First-principles data

r2SCAN predicts that BaNi2In3 (Cmcm) has a minimum Ni–In interatomic distance of 2.58 Å and a minimum Ba–In interatomic distance of 3.48 Å.
r²SCAN+U gives Na2CdFeCl6 (P1) a minimum Fe–Cl interatomic distance of 2.43 Å, a minimum Cd–Cl interatomic distance of 2.58 Å and a minimum Na–Cl interatomic distance of 2.72 Å.
r2SCAN gives Ti2Ni2Rh (P4/mbm) a first-neighbor distance r(Ni–Ni) of 2.38 Å, a minimum Ti–Ni interatomic distance of 2.39 Å and a minimum Ni–Rh interatomic distance of 2.66 Å.
r2SCAN predicts that SrAgAu (P-6m2) has a minimum Ag–Au interatomic distance of 2.74 Å and a minimum Sr–Au interatomic distance of 3.39 Å.
r2SCAN gives YGaSn (P3m1) a minimum Ga–Sn interatomic distance of 2.69 Å and a minimum Y–Ga interatomic distance of 2.93 Å.
r2SCAN gives Ca2Pt6SnB (R-3m) a minimum Pt–B interatomic distance of 2.08 Å, a minimum Pt–Sn interatomic distance of 2.64 Å and a minimum Ca–Pt interatomic distance of 3.05 Å.
r2SCAN predicts that TiPt2Zn3 (C2/m) has a minimum Pt–Zn interatomic distance of 2.62 Å, a first-neighbor distance r(Zn–Zn) of 2.66 Å and a minimum Ti–Pt interatomic distance of 2.69 Å.
r2SCAN gives NaNiUS4 (P21/m) a minimum Ni–S interatomic distance of 2.17 Å, a minimum U–S interatomic distance of 2.60 Å and a minimum Na–S interatomic distance of 2.84 Å.
r2SCAN predicts that Fe2ZrIn (Pmma) has a first-neighbor distance r(Fe–Fe) of 2.43 Å, a minimum Fe–Zr interatomic distance of 2.62 Å and a minimum Fe–In interatomic distance of 2.72 Å.
r2SCAN gives Cs2RbHfOF5 (I4mm) a minimum Hf–O interatomic distance of 1.87 Å, a minimum Hf–F interatomic distance of 2.05 Å, a minimum Rb–F interatomic distance of 2.68 Å and a minimum Cs–F interatomic distance of 3.26 Å.
r2SCAN gives Ag2Al2GeS6 (C2/m) a minimum Ag–S interatomic distance of 2.38 Å, a minimum Al–S interatomic distance of 2.39 Å and a minimum Ge–S interatomic distance of 2.40 Å.
r2SCAN predicts that MgPt2AuO6 (Cmmm) has a minimum Au–O interatomic distance of 1.99 Å, a minimum Pt–O interatomic distance of 2.04 Å and a minimum Mg–O interatomic distance of 2.21 Å.
r2SCAN predicts that IrGe2 (Cmce) has a first-neighbor distance r(Ge–Ge) of 2.48 Å and a minimum Ir–Ge interatomic distance of 2.55 Å.
r2SCAN predicts that Cu2TeSeS2 (Cmc21) has a minimum Cu–S interatomic distance of 2.29 Å, a minimum Cu–Se interatomic distance of 2.41 Å and a minimum Te–S interatomic distance of 2.48 Å.
r2SCAN gives Ba7HfN6 (Pbcn) a minimum Hf–N interatomic distance of 2.06 Å and a minimum Ba–N interatomic distance of 2.57 Å.
r²SCAN+U predicts that MgMn2Ge4O12 (C2) has a minimum Ge–O interatomic distance of 1.71 Å, a minimum Mn–O interatomic distance of 1.87 Å and a minimum Mg–O interatomic distance of 2.07 Å.
r2SCAN gives W7Co6 (R-3m) a first-neighbor distance r(Co–Co) of 2.34 Å, a minimum W–Co interatomic distance of 2.46 Å and a first-neighbor distance r(W–W) of 2.54 Å.
r²SCAN+U predicts that Co3Ti3Te2O16 (Cm) has a minimum Co–O interatomic distance of 1.85 Å, a minimum Ti–O interatomic distance of 1.88 Å and a minimum Te–O interatomic distance of 1.90 Å.
r2SCAN gives LaCu2SnN (Cmcm) a minimum Cu–N interatomic distance of 1.95 Å, a minimum La–N interatomic distance of 2.59 Å and a minimum Cu–Sn interatomic distance of 2.65 Å.
r²SCAN+U gives Sr3Mn2TiO9 (P-3m1) a minimum Mn–O interatomic distance of 1.89 Å, a minimum Ti–O interatomic distance of 1.95 Å and a minimum Sr–O interatomic distance of 2.68 Å.
r2SCAN predicts that ErFe6Ga6 (Immm) has a first-neighbor distance r(Fe–Fe) of 2.49 Å, a minimum Fe–Ga interatomic distance of 2.53 Å and a minimum Er–Ga interatomic distance of 2.84 Å.
r²SCAN+rVV10 predicts that Sr3PbBr6Cl2 (C2/m) has a minimum Sr–Cl interatomic distance of 2.91 Å and a minimum Pb–Br interatomic distance of 3.01 Å.
r²SCAN+U predicts that CeMnO(AsO4) (C2/c) has a minimum As–O interatomic distance of 1.68 Å, a minimum Mn–O interatomic distance of 1.90 Å and a minimum Ce–O interatomic distance of 2.25 Å.
r2SCAN predicts that RhPtP (Pcca) has a minimum Rh–P interatomic distance of 2.36 Å and a minimum Pt–P interatomic distance of 2.42 Å.